Simulation summary

Q: What does DFT-r2SCAN give for AlGe2Sb in I-42d (-0.8% biaxial strain in the (001) plane) (remark: without LO-TO splitting)?
A: The highest zone-center phonon frequency is 375 cm⁻¹.

Q: What does DFT-PBEsol give for the Ta-Ni compound TaNi5 in F-43m (+2.4% uniaxial strain along [111], other dimensions held) (remark: without LO-TO splitting)?
A: The highest zone-center phonon frequency is 449 cm⁻¹.

Task: estimate the DFT-r2SCAN result for the Sr-Ag compound Sr2Ag in Pnnm (at 4 GPa) (remark: without LO-TO splitting).
Answer: highest zone-center phonon frequency 157 cm⁻¹

Q: What does rVV10 give for TiTeSe2S2 in P-1 (+3.6% biaxial strain in the (100) plane, other dimensions held) (remark: without LO-TO splitting)?
A: The highest zone-center phonon frequency is 276 cm⁻¹.

Q: What does DFT-PBEsol give for the Al-Au-Zn compound Al2AuZn3 in R-3m (remark: without LO-TO splitting)?
A: The highest zone-center phonon frequency is 292 cm⁻¹.

Q: What does rVV10 give for ordered In0.5Al0.5P in I-42d (+3% biaxial strain in the (001) plane) (remark: without LO-TO splitting)?
A: The highest zone-center phonon frequency is 403 cm⁻¹.

Q: What does DFT-HSE06 give for the Y-Cu-Al compound YCuAl5 in P4/mmm (remark: without LO-TO splitting)?
A: The highest zone-center phonon frequency is 351 cm⁻¹.

Q: What does DFT-r2SCAN give for wurtzite-derived Mg2PN3 (-1% biaxial strain in the (100) plane) (remark: without LO-TO splitting)?
A: The highest zone-center phonon frequency is 1012 cm⁻¹.

Q: What does DFT-PBEsol give for Bi2O2S in P-3m1 (remark: without LO-TO splitting)?
A: The highest zone-center phonon frequency is 377 cm⁻¹.

Task: estimate the DFT-PBEsol result for the Ni-In-Sn compound Ni3InSn2 in P6/mmm (remark: without LO-TO splitting).
Answer: highest zone-center phonon frequency 254 cm⁻¹

Task: estimate the DFT-PBEsol result for ordered MgS0.2Se0.8 in Immm (+1.2% uniaxial strain along [010]) (remark: without LO-TO splitting).
Answer: highest zone-center phonon frequency 316 cm⁻¹

Q: What does DFT-PBEsol give for ordered Mg0.6Hg0.4Se in I-4m2 (remark: without LO-TO splitting)?
A: The highest zone-center phonon frequency is 309 cm⁻¹.

Q: What does DFT-PBEsol give for the Ta-Rh compound Ta3Rh in Fm-3m (remark: without LO-TO splitting)?
A: The highest zone-center phonon frequency is 189 cm⁻¹.

Q: What does DFT-PBEsol give for Ba2Sr2Ti2Te7Se in P1 (at 2 GPa) (remark: without LO-TO splitting)?
A: The highest zone-center phonon frequency is 345 cm⁻¹.

Q: What does DFT-PBEsol give for iron boride (FeB2) in P6/mmm (remark: without LO-TO splitting)?
A: The highest zone-center phonon frequency is 808 cm⁻¹.

Q: What does DFT-r2SCAN give for ZrSn3S7Se in R3m (remark: without LO-TO splitting)?
A: The highest zone-center phonon frequency is 330 cm⁻¹.